compound  symmetry  functional  spin magnetic moment of La [μ_B]
double hexagonal close-packed lanthanum  -  PBEsol  0.00
La5Si3  I4/mcm, No. 140  revPBE  0.00